Simulation summary

With HSE06, we obtain for tetragonal MgHg2CdTe4 (I-42m, No. 121) (temperature: 300) a phonon thermal conductivity along c at 300 K from Boltzmann transport calculations with the HSE06 hybrid functional of 1.05 W/m-K. Calculations on zircon-type scandium orthoarsenate (I41/amd, No. 141) with r2SCAN+rVV10 yield a maximum acousto-optic figure of merit M2 for longitudinal waves of 0.81 10⁻¹⁵ s³/kg, a highest value of the Brillouin figure n⁷p²/(ρv) of 73.0 10⁻⁹ m² s/kg, a dn_avg/dP of -0.13 10⁻³ per GPa and a highest photoelastic stress coefficient of 9.20 per TPa.